Calculated properties

hexagonal gallium nitride, complex of arsenic replacing nitrogen and boron replacing gallium (AsN–BGa), charge +1, spin 1/2, about Cs symmetry, nucleus: Ga with 3 N at 1.92 to 1.93 Å and 1 As at 2.31 Å, 2.31 Å from the atom with the most spin | r2SCAN on HSE06 geometries (remark: the isotropic part lacks core polarization; in a test radical the isotropic part was over 25% off the all-electron value) | Fermi contact term for ⁶⁹Ga -40.1 MHz | axial hyperfine coupling constant b of ⁶⁹Ga (with A∥ = a + 2b) 4.03 MHz
beta-gallium oxide, complex of lithium replacing gallium and zirconium replacing gallium (LiGa–ZrGa), charge 0, spin 1/2, on the Ga site with 4 O at a mean 1.84 Å and the Ga site with 6 O at a mean 2.00 Å, about C1 symmetry, nucleus: Ga with 4 O at 1.83 to 1.86 Å, 3.28 Å from the atom with the most spin | r2SCAN on HSE06 geometries (remark: the isotropic part lacks core polarization; in a test radical the isotropic part was over 25% off the all-electron value) | Fermi contact term for ⁶⁹Ga -22.5 MHz | axial hyperfine coupling constant b of ⁶⁹Ga (with A∥ = a + 2b) 0.66 MHz